DFT results

| compound | symmetry | case | theory | one-dimensional root-mean-square displacement of nitrogen at 298 K from r2SCAN [Å] |
|---|---|---|---|---|
| Sc5Hf3N8 | R-3m | element: N | r2SCAN, harmonic | 0.059 |